Calculated properties

[DFT (r2SCAN)] GeSi2C3 in P3m1: calculated band gap = 1.89 eV
[optB86b-vdW] AgZn2Ga in No. 160, under +3.38% shear between [1-100] and [11-20]: calculated band gap = 0.00 eV
[DD-r²SCANH] wurtzite beryllium oxide: calculated band gap = 11.51 eV [expt.: band gap 10.6 eV]
[DFT (r2SCAN)] Li2GeSTe2 in P3m1: calculated band gap = 0.00 eV
[DD-r²SCANH] tantala in No. 59, under biaxial strain of +1.6% in the (100) plane, other dimensions fixed: calculated band gap = 4.76 eV [expt.: unstrained Ta2O5 (phase not stated): band gap 4.0 eV]
[HSE03] ordered MoS0.5Se1.5 in No. 12: calculated band gap = 0.00 eV
[hybrid DFT (HSE06)] La2GaFeO6 in No. 148 (remark: not the ground state): calculated band gap = 3.41 eV
[DD-RSH-CAM] zirconium molybdate in No. 31, under uniaxial strain of +1% in the [001] direction: calculated band gap = 6.44 eV
[WC] Zr8Fe3Ni in No. 89: calculated band gap = 0.00 eV
[r²SCAN+SOC] MoPt in No. 51, under biaxial strain of -0.8% in the (010) plane: calculated band gap = 0.00 eV
[hybrid DFT (HSE06)] CuCd2AlSe4 in No. 121: calculated band gap = 1.76 eV
[r²SCAN-L] V2Ni in No. 69, under biaxial strain of +2% in the (010) plane, other dimensions fixed: calculated band gap = 0.00 eV
[mTASK] MgBiSe2Br in C2/m: calculated band gap = 2.99 eV
[hybrid DFT (HSE06)] ZnHg2SeTe2 in P3m1: calculated band gap = 0.17 eV
[SG4] HfWSi2C4 in P3m1: calculated band gap = 0.00 eV
[DFT-PBEsol] BaAs3 in No. 12, under biaxial strain of +1.6% in the (001) plane: calculated band gap = 0.00 eV
[hybrid DFT (HSE06)] Al3PAs2 in No. 119, under biaxial strain of -0.8% in the (110) plane: calculated band gap = 2.06 eV
[hybrid DFT (HSE06)] tetragonal PTO in No. 99, under uniaxial strain of -2.4% in the [100] direction: calculated band gap = 3.03 eV
[DD-RSH-CAM] Cu2SnBr6 in No. 148, at 2 gigapascals: calculated band gap = 2.61 eV
[TM] Ba6In2ON in No. 225: calculated band gap = 0.00 eV
[DFT (LDA)] WIr2Si2 in No. 164: calculated band gap = 0.00 eV
[evGW0@PBEsol] zinc sulphide in No. 156, under +3.6% shear between [0001] and [1-100]: calculated band gap = 3.47 eV [expt.: unstrained ZnS (β (cubic)): band gap 3.6 eV (direct)]
[hybrid DFT (HSE06)] ScGaZnO4 in No. 160, under biaxial strain of +0.75% in the (0001) plane: calculated band gap = 4.23 eV
[hybrid DFT (HSE06)] Ti6IrSb in No. 200: calculated band gap = 0.00 eV